| formula | space group | system | theory | remark | computed band gap [eV] |
|---|---|---|---|---|---|
| Au2ZnSnS3Te | No. 8 | - | HSE06 hybrid DFT | doubtful | 0.30 |
| GaB4P4Sb | No. 82 | - | DSH | - | 1.68 |
| MoCo | No. 51 | - | HSEsol | - | 0.00 |
| MgZnSe2 | Pmma | - | GW (G₀W₀@r2SCAN) | - | 3.04 |
| RbCu3Se2 | P-3m1 | - | evGW@r2SCAN | - | 2.17 |
| YSc3InN5 | No. 44 | - | HSE06 hybrid DFT | - | 1.61 |
| Mn3Pb | No. 99 | on the lattice of Mn3Sn | HSE06 hybrid DFT | - | 0.00 |
| Cd3ZnSTe3 | No. 160 | +3% biaxial strain in the (11-20) plane | AM05+U | doubtful: the gap is so narrow that the bands may be crossed or inverted | 0.06 |
| Cs5K3S2Se2 | Cm | +2.4% uniaxial strain along [100], other dimensions held | optB88-vdW | - | 1.68 |
| VCu7 | No. 225 | - | HSE06 hybrid DFT | - | 0.00 |
| GeClBr | No. 12 | at 2 GPa | DFT-LDA | - | 1.92 |
| Sr2HfSe4 | No. 139 | - | GLLB-SC | - | 1.10 |
| Ir2RhAl3 | No. 65 | - | HSE06 hybrid DFT | - | 0.00 |
| MgCd2WN4 | No. 121 | - | GW (G₀W₀@r2SCAN) | - | 2.21 |
| Al2SbBi | No. 122 | - | DFT-LDA | - | 0.43 |
| ZrPt2SSe5 | No. 156 | +1.5% uniaxial strain along [0001] | HISS+SOC | doubtful | 0.26 |